Calculated properties

orthorhombic Mo$_5$Mn$_6$Si$_8$ in No. 62 | DFT (r2SCAN) (remark: the magnetic order is undecided) | maximum local moment m$_{max}$: 2.76 μB | magnetic polarization J: 0.70 T | absolute value of the spin polarization at E$_F$: 0.00 % | energy by which FM order is favored over the best competing order: 3 meV per magnetic atom
rhombohedral Ti$_4$Mn$_4$N in No. 166 | DFT (PBEsol) (remark: the magnetic order is undecided) | maximum local moment m$_{max}$: 0.81 μB | magnetic polarization J: 0.17 T | absolute value of the spin polarization at E$_F$: 38 % | energy by which FM order is favored over the best competing order: 0.0 meV per magnetic atom
NiAs-type MnO in P63/mmc | hybrid DFT (HSE06) | maximum local moment m$_{max}$: 4.23 μB | magnetic polarization J: 0.00 T | energy by which FM order is favored over the best competing order: -153 meV per magnetic atom [measured: MnO (Fm-3m): ordered moment = 5 μB (for Mn, neutron diffraction)]
orthorhombic Mn$_2$Rh$_2$S$_5$ in No. 29 | r²SCAN+U | maximum local moment m$_{max}$: 4.26 μB | magnetic polarization J: 0.00 T | energy by which FM order is favored over the best competing order: -92 meV per magnetic atom
cubic Fe$_4$GaS$_8$ in No. 216 | DFT (r2SCAN) | maximum local moment m$_{max}$: 1.75 μB | magnetic polarization J: 0.37 T | absolute value of the spin polarization at E$_F$: 100 % | energy by which FM order is favored over the best competing order: 7 meV per magnetic atom
orthorhombic CsSrFe3O6 in Pca2_1 | r²SCAN+U | maximum local moment m$_{max}$: 3.69 μB | magnetic polarization J: 0.00 T | energy by which FM order is favored over the best competing order: -312 meV per magnetic atom
tetragonal Mn$_5$Ga$_2$Al in No. 123 | DFT (r2SCAN) | maximum local moment m$_{max}$: 3.76 μB | magnetic polarization J: 0.00 T | absolute value of the spin polarization at E$_F$: 0.00 % | energy by which FM order is favored over the best competing order: -75 meV per magnetic atom
monoclinic Cu$_2$MnHfS$_4$ in No. 9 | r²SCAN+rVV10 | maximum local moment m$_{max}$: 4.20 μB | magnetic polarization J: 0.00 T | energy by which FM order is favored over the best competing order: -25 meV per magnetic atom
trigonal CaMn$_2$N$_2$ in No. 164 | DFT (r2SCAN) | maximum local moment m$_{max}$: 3.45 μB | magnetic polarization J: 0.00 T | energy by which FM order is favored over the best competing order: -462 meV per magnetic atom
monoclinic ZrTaV$_2$Se$_6$ in No. 11 | r²SCAN+rVV10 | maximum local moment m$_{max}$: 2.13 μB | magnetic polarization J: 0.00 T | absolute value of the spin polarization at E$_F$: 0.00 % | energy by which FM order is favored over the best competing order: -66 meV per magnetic atom
orthorhombic TiNb$_4$Te$_2$S$_6$ in No. 64 | DFT (r2SCAN) (remark: the magnetic order is undecided) | maximum local moment m$_{max}$: 0.75 μB | magnetic polarization J: 0.03 T | absolute value of the spin polarization at E$_F$: 16 %
orthorhombic Al$_2$VO$_4$ in No. 59 | hybrid DFT (HSE06) | maximum local moment m$_{max}$: 2.11 μB | magnetic polarization J: 0.00 T | energy by which FM order is favored over the best competing order: -315 meV per magnetic atom
CrSnF7 in P2/c | r²SCAN+U+rVV10 | maximum local moment m$_{max}$: 2.38 μB | magnetic polarization J: 0.00 T | energy by which FM order is favored over the best competing order: -3.2 meV per magnetic atom
Cu4GeO6 in C222 | r²SCAN+U+rVV10 | maximum local moment m$_{max}$: 0.66 μB | magnetic polarization J: 0.00 T | energy by which FM order is favored over the best competing order: -25.2 meV per magnetic atom
Cu3GeO5 in P2/m | DFT (r2SCAN) | maximum local moment m$_{max}$: 0.62 μB | magnetic polarization J: 0.00 T | energy by which FM order is favored over the best competing order: -42 meV per magnetic atom
MnTiTe2 in C2/m | r²SCAN+rVV10 | maximum local moment m$_{max}$: 4.22 μB | magnetic polarization J: 0.23 T | absolute value of the spin polarization at E$_F$: 12 % | energy by which FM order is favored over the best competing order: -24 meV per magnetic atom